Formula; Symmetry; System; Method; Result
gahnite (zinc aluminate); -; -; r2SCAN; "hydrogenic donor binding energy 88.9 meV; orbit radius of a donor electron in the hydrogenic model 9.4 Å; effective static dielectric constant seen by a point charge 8.6"
lead zirconium oxide PbZrO4; I4_1/a, No. 88; (001) facet; r2SCAN; "energy change upon H2O adsorption on a metal or metalloid ion -0.96 eV; energy change upon NH3 adsorption on a metal or metalloid ion -1.06 eV; adsorption energy difference (H2O minus NH3) at a metal or metalloid cation site 0.10 eV"